First-principles data

Q: What does GGA-PBEsol give for Ag2Cu7 in R-3?
A: The near-Fermi-level density of states (DOS, window half-width ≈ 0.4 eV) is 0.299 states/eV per atom.

Task: estimate the MS-B86bl result for a Re-for-Sc substitution in rock salt scandium monoselenide (25% Re).
Answer: near-Fermi-level density of states (DOS, window half-width ≈ 0.4 eV) 0.550 states/eV per atom

Task: estimate the SOGGA result for SrIrIn2Ga2 in Pmma.
Answer: near-Fermi-level density of states (DOS, window half-width ≈ 0.4 eV) 0.295 states/eV per atom

Task: estimate the GGA-PBEsol result for CaCoSi in P4/nmm.
Answer: near-Fermi-level density of states (DOS, window half-width ≈ 0.4 eV) 0.630 states/eV per atom

Q: What does r²SCAN give for a Ta-for-Ti substitution (14-fold site) in TiW in I4/mmm (1 in 16)?
A: The near-Fermi-level density of states (DOS, window half-width ≈ 0.4 eV) is 1.250 states/eV per atom.

Q: What does HSE give for a neutral H interstitial in Au2IrSc in P4/mmm (32-atom cell)?
A: The near-Fermi-level density of states (DOS, window half-width ≈ 0.4 eV) is 0.145 states/eV per atom.

Task: estimate the HSE12s+SOC result for Cs3Bi2 in C2/c.
Answer: near-Fermi-level density of states (DOS, window half-width ≈ 0.4 eV) 0.492 states/eV per atom

Q: What does HSE give for a neutral Nb antisite on the Pt site (next to 12 Pt) in NbPt7 in C2/m (32-atom cell)?
A: The near-Fermi-level density of states (DOS, window half-width ≈ 0.4 eV) is 0.486 states/eV per atom.

Task: estimate the MS1 result for a neutral native Al interstitial in Al6BaPt4 in P-6m2 (33-atom cell).
Answer: near-Fermi-level density of states (DOS, window half-width ≈ 0.4 eV) 0.327 states/eV per atom

Task: estimate the GGA-PBEsol result for a neutral Ga antisite on the Y site in Cu4Ga3PtY2 in P-4m2 (30-atom cell).
Answer: near-Fermi-level density of states (DOS, window half-width ≈ 0.4 eV) 0.484 states/eV per atom

Q: What does r²SCAN give for a Li-for-Sn substitution in full-Heusler Co2MnSn (1 in 8)?
A: The near-Fermi-level density of states (DOS, window half-width ≈ 0.4 eV) is 0.704 states/eV per atom, the spin polarization near E_F is -20.00 %, the total spin moment m_s of the cell is 42.06 μ_B and the maximum site-projected spin moment is 3.489 μ_B.

Task: estimate the r²SCAN result for Te5Ti3 in P-1.
Answer: near-Fermi-level density of states (DOS, window half-width ≈ 0.4 eV) 0.676 states/eV per atom

Task: estimate the GGA-PBEsol result for AuY2Zn7 in P-4m2.
Answer: near-Fermi-level density of states (DOS, window half-width ≈ 0.4 eV) 0.518 states/eV per atom

Task: estimate the r²SCAN result for a 2D slab of AsMnS4.
Answer: near-Fermi-level density of states (DOS, window half-width ≈ 0.4 eV) 0.190 states/eV per atom, spin polarization near E_F 3.99 % and maximum site-projected spin moment 2.794 μ_B

Q: What does r2SCAN+SOC give for a neutral vacancy on the Zn sublattice (site 1 of 3) in Au6MgZn5 in C2/m (24-atom cell) (remark: doubtful)?
A: The near-Fermi-level density of states (DOS, window half-width ≈ 0.4 eV) is 0.240 states/eV per atom.

Q: What does HSE give for CuMg5Rh6 in Immm?
A: The near-Fermi-level density of states (DOS, window half-width ≈ 0.4 eV) is 0.464 states/eV per atom.

Q: What does PBEsol+SOC give for a Zr-for-Hf substitution in CoHfScZn in P4mm (25% Zr)?
A: The near-Fermi-level density of states (DOS, window half-width ≈ 0.4 eV) is 0.782 states/eV per atom and the maximum absolute local orbital moment is 0.022 μ_B.

Task: estimate the optB88-vdW result for a Ru-for-Co substitution (site 2 of 3) in Co3Yb in R-3m (11.1% Ru) (remark: 4f moments left out).
Answer: near-Fermi-level density of states (DOS, window half-width ≈ 0.4 eV) 1.373 states/eV per atom, spin polarization near E_F -44.03 %, total spin moment m_s of the cell 9.792 μ_B and maximum site-projected spin moment 1.569 μ_B

Task: estimate the GGA-PBEsol result for RhSn2 in I4/mcm.
Answer: near-Fermi-level density of states (DOS, window half-width ≈ 0.4 eV) 0.377 states/eV per atom

Q: What does vdW-DF3-opt1 give for AlCu4Ta in F-43m?
A: The near-Fermi-level density of states (DOS, window half-width ≈ 0.4 eV) is 0.717 states/eV per atom.

Q: What does r²SCAN give for a neutral vacancy on the Rh sublattice in PdRhSe3 in R-3 (30-atom cell)?
A: The near-Fermi-level density of states (DOS, window half-width ≈ 0.4 eV) is 0.490 states/eV per atom.

Task: estimate the HSE06+D3(BJ) result for an Al-for-Si substitution (site 4 of 5) in C6GeSi5 in Cm (6.67% Al).
Answer: near-Fermi-level density of states (DOS, window half-width ≈ 0.4 eV) 0.051 states/eV per atom

Task: estimate the r²SCAN result for an I-for-Te substitution in As3Sc4Te in Cmmm (1 in 4).
Answer: near-Fermi-level density of states (DOS, window half-width ≈ 0.4 eV) 0.330 states/eV per atom

Task: estimate the HSE result for a Re-for-Nb substitution in Nb3S4 in P63/m (1 in 12).
Answer: near-Fermi-level density of states (DOS, window half-width ≈ 0.4 eV) 0.132 states/eV per atom

Task: estimate the r2SCAN+rVV10 result for ordered Ta0.5Nb1.5NiSi2 in Cm.
Answer: near-Fermi-level density of states (DOS, window half-width ≈ 0.4 eV) 0.300 states/eV per atom and alloy formation enthalpy from the Immm parent compounds Nb2NiSi2 and Ta2NiSi2 -0.936 meV/atom

Task: estimate the r2SCAN+SOC result for a neutral Te vacancy (next to 1 Cu and 2 Pt) in PtCuTe4 in P2/m (48-atom cell).
Answer: near-Fermi-level density of states (DOS, window half-width ≈ 0.4 eV) 0.468 states/eV per atom

Q: What does DFT-LDA give for Mo3Al8 in C2/m?
A: The near-Fermi-level density of states (DOS, window half-width ≈ 0.4 eV) is 0.211 states/eV per atom.

Task: estimate the HISS result for a neutral vacancy on the Hf sublattice (site 6 of 8) in CHf8N5 in Cm (28-atom cell).
Answer: near-Fermi-level density of states (DOS, window half-width ≈ 0.4 eV) 0.292 states/eV per atom

Task: estimate the rVV10 result for a neutral vacancy on the Ta sublattice (site 3 of 3) in MoS7SeTa3 in R3m (36-atom cell).
Answer: near-Fermi-level density of states (DOS, window half-width ≈ 0.4 eV) 0.537 states/eV per atom

Task: estimate the GGA-PBEsol result for GeIn3O6 in Cmc21.
Answer: near-Fermi-level density of states (DOS, window half-width ≈ 0.4 eV) 0.111 states/eV per atom

Task: estimate the r2SCAN+SOC result for AgPt3Sc4 in R-3m.
Answer: near-Fermi-level density of states (DOS, window half-width ≈ 0.4 eV) 0.595 states/eV per atom

Task: estimate the GGA-PBEsol result for a neutral vacancy on the Cu sublattice (site 1 of 3) in Ba2Cu4Sb3Sn in P-4m2 (30-atom cell).
Answer: near-Fermi-level density of states (DOS, window half-width ≈ 0.4 eV) 0.374 states/eV per atom